DFT results

Task: estimate the DFT (r2SCAN) result for the 193Ir Mössbauer parameters of tetragonal Zr2MoIr (space group #123).
Answer: Ir IS vs. Ir metal 1.48 mm/s

Q: What does DFT (r2SCAN) give for monoclinic ScHf3V8 (space group #8)?
A: The formation energy is 0.06 eV/atom.

Q: What does r2SCAN+rVV10 give for monoclinic Rb2PbCd2Te4 (space group #12)?
A: The minimum cadmium–tellurium bond distance d_min is 2.76 Å, the minimum lead–tellurium bond distance d_min is 3.26 Å and the minimum rubidium–tellurium bond distance d_min is 3.72 Å.

Task: estimate the DFT (r2SCAN) result for hexagonal Ba2IrGa3 (space group #194).
Answer: R at λ = 450 nm 44 %, R at λ = 550 nm 42 %, R at λ = 633 nm 47 % and R at λ = 650 nm 46 %

Q: What does DFT (r2SCAN) give for orthorhombic SrPdAl3 (space group #63)?
A: The average QTAIM charge of Sr is 1.33 e, the average QTAIM charge of Pd is -2.41 e and the average QTAIM charge of Al is 0.36 e.

Q: What does DFT (r2SCAN) give for Mg3Ag3Ga2 (space group P-62m) (remark: metallic, and in good metals electrons carry most of the heat)?
A: The B/G ratio is 2.07, the longitudinal speed of sound is 4.24 km s⁻¹, the transverse sound velocity is 2.30 km s⁻¹, the average sound velocity is 2.57 km s⁻¹, the Debye temperature TD is 290 K and the minimum lattice thermal conductivity is 0.71 W/m·K.

Task: estimate the r2SCAN+rVV10 result for orthorhombic Pb(IO3)2 (space group #60).
Answer: minimum iodine–oxygen bond distance d_min 1.82 Å and minimum lead–oxygen bond distance d_min 2.41 Å

Task: estimate the DFT (r2SCAN) result for tetragonal BaPt2P2 (space group #139).
Answer: Fermi-level density of states g(EF) in the presence of SOC 0.46 per eV per atom